First-principles data

- ordered Cs0.5Li0.5AcS2 in Cmcm: r2SCAN+rVV10 volume 30.1 Å³ per atom
- Zr4Ru3Pd in Pmmm: r²SCAN field gradient Vzz (Pd) 2.40 ×10²¹ V/m², field gradient's asymmetry (Pd) 0.47, quadrupole coupling size (Pd) 38.4 MHz, highest NQR line (Pd) 11.1 MHz